Calculated properties

## Ga13N2 in R-3m, #166
r2SCAN+SOC results
DOS within ~0.4 eV of EF: 0.175 states/eV per atom

## Fe5Ga in C2/m, #12
HSE06 results
net magnetic moment μ: 2.35 μB per atom

## PbRuTeO6 in P312, #149, (11-20) surface plane, 7.9 Å thick film
PBEsol results
ionisation energy: 5.67 eV

## IrNiCu5 in Cm, #8
r2SCAN results
formation energy per atom: 0.08 eV atom⁻¹

## iridium (Ir) in I4/mmm, #139, Sc substitutional (ScIr), substitution level 1/36
HSE06 results
energy of substitution: -2.59 eV

## Ti2MnRh2CoAl2 in P-4m2, Fe substituting for Co, 1 in 4
HSE06 results
remark: doubtful: the average over energy may be far from the value at the Fermi level itself, and can even change the other way
DOS within ~0.4 eV of EF: 0.353 states/eV per atom

## MnBiO4 in I4_1/amd, #141, (110) surface plane, 5.1 Å thick film
HSE06 results
maximum atom-resolved spin moment: 1.766 μB

## CoPd3 in C2/m, #12
mBEEF results
DOS within ~0.4 eV of EF: 1.011 states/eV per atom
spin polarization ratio near the Fermi energy: -44.07 %
maximum atom-resolved spin moment: 2.141 μB
lab value: CoPd3 (phase not stated): ordered moment 1.92 μB (for Co, neutron diffraction)

## CdPbS2 in P4/mmm, #123
r2SCAN results
remark: doubtful: it includes the strain energy of another functional's geometry
PbS–CdS mixing energy (Fm-3m endmembers as reference): 75.38 meV atom⁻¹

## Sc2CuGa2 in P4/mbm
r2SCAN results
cell parameter a: 6.482 Å
unit cell dimension c: 4.223 Å
crystallographic density Dx: 5.482 g/cm3
mean nearest-neighbour (NN) spacing: 2.608 Å
separation of the closest pair of atoms: 2.509 Å

## RbBi2Br7 in P-1, (100) surface, 14.7 Å film
PBEsol results
conduction band minimum below the vacuum level: 4.21 eV

## HfFeGe in I4/mmm, #139, (100) surface plane, 3.7 Å thick film
PBEsol results
mean nearest-neighbour (NN) spacing: 2.486 Å
height difference between the highest and lowest nuclei in the film: 2.466 Å
separation of the closest pair of atoms: 2.404 Å

## BaAg2GeSe4 in I-42m
revTPSS results
remark: doubtful: it includes the strain energy of another functional's geometry
formation energy per atom: -0.70 eV atom⁻¹

## IrRh2Ni5 in I4/mmm, #139
PBEsol results
DOS within ~0.4 eV of EF: 1.650 states/eV per atom
spin polarization ratio near the Fermi energy: -17.77 %
maximum atom-resolved spin moment: 0.750 μB

## RuCo2Ni3Al6 in Pmm2, Ga substituting for Ni (next to 8 Al, 5 Ni and 1 Ru), 1 in 6
PBEsol results
DOS within ~0.4 eV of EF: 0.445 states/eV per atom
spin polarization ratio near the Fermi energy: -2.06 %
net μ_spin per cell: 1.304 μB
maximum atom-resolved spin moment: 0.432 μB

## Sn3S4Se2 in C2/m, #12
HSE06@PBE results
theoretical minimum direct energy gap: 1.778 eV

## WPd4 in I4/m, #87
PET-OMat-S (machine-learned potential) results
average volume per atom: 15.1 A^3/atom

## YMoN3 in P2_1/m, #11, (110) surface plane, 8.9 Å thick film
r2SCAN results
conduction band minimum below the vacuum level: 3.88 eV

## Sr6Te5Se in C2/m, #12
PBEsol results
average volume per atom: 35.0 A^3/atom

## KNa2YCl6 in R3, #146, Se on the Cl site (SeCl) (site 1 of 2), substitution level 1/18
PBEsol results
net μ_spin per cell: 1 μB
maximum atom-resolved spin moment: 0.675 μB

## InGa3P3Sb in Pm, #6
CAM-B3LYP+SOC results
theoretical width of the largest electronic gap close to EF: 3.026 eV
theoretical electronic gap between occupied and empty levels: 3.026 eV

## Y6Pt13Ga4 in Im-3m, Ag substituting for Pt (6-fold site), 1 in 26
HSE03 results
DOS within ~0.4 eV of EF: 0.348 states/eV per atom

## NiCu2Sn4 in C2/m, #12, (001) surface plane, 5.1 Å thick film
HSE06 results
remark: doubtful
DOS within ~0.2 eV of EF: 0.245 states/eV per atom

## Cu2Sb-type manganese aluminum germanide in P4/nmm, #129, Ga on the Ge site (GaGe), substitution level 1/8
optPBE-vdW results
DOS within ~0.4 eV of EF: 0.491 states/eV per atom
spin polarization ratio near the Fermi energy: -29.56 %
net μ_spin per cell: 15.06 μB
maximum atom-resolved spin moment: 1.915 μB

## Nb2WMo4 in Fmm2
optB86b-vdW results
DOS within ~0.4 eV of EF: 0.593 states/eV per atom

## Ba2AgAuAs2 in P-6m2, #187, (11-20) surface plane, 4.5 Å thick film
v2-sregTM results
ionisation energy: 3.33 eV

## SrY2S3 in P-3m1, (11-20) surface, 7.9 Å film
r2SCAN+SOC results
DOS within ~0.2 eV of EF: 0.498 states/eV per atom

## Ti2Rh3Cu, slab cut parallel to the (10-10) plane, roughly 7 Å in thickness, a {211} face of the cubic parent, outermost copper substituted with silver
PBEsol results
theoretical band gap: 0.00 eV

## Hf4Zr3Ti3Rh2 in R-3m
PBEsol results
formation energy per atom: -0.26 eV atom⁻¹

## Hg in P63/mmc, Cd substituting for Hg (site 1 of 2), 6.25% Cd
HSE06 results
theoretical electronic gap between occupied and empty levels: 0.000 eV

## Mg6VFeO8 in P4/mmm, #123, neutral vacant Mg site (Va_Mg) (site 1 of 3), 32-atom supercell
optB86b-vdW results
DOS within ~0.4 eV of EF: 0.299 states/eV per atom
spin polarization ratio near the Fermi energy: 25.15 %
net μ_spin per cell: 12.28 μB
maximum atom-resolved spin moment: 3.440 μB

## BaCaSnSb2 in C2, #5
v2-sregTM results
DOS within ~0.4 eV of EF: 0.401 states/eV per atom